compound  system  functional  distance from the O atom to its nearest neighbour, Se (charge 0) [Å]
B1 PbSe  O_i  r²SCAN+rVV10  1.83